DFT results

Sb2GeO5 [Cmc21]
functional: DFT-PBEsol
electron effective mass: 0.58 m_0

Mo3W5 [I-4m2]
functional: DFT-PBEsol
volume per atom: 15.6 Å³ per atom